We ran r2SCAN on Ge at the Al position neighboring Zn at the Al position (GeAl–ZnAl) in w-aluminum nitride (charge 0, atom: N with 1 Ge at 1.83 Å, 2 Al at 1.88 to 1.89 Å and 1 Zn at 2.06 Å, 1.8 Å from the defect) and found that its Bader charge of N (ground state) is -1.99 e and its change in the Bader charge of N (from the perfect crystal) is 0.42 e.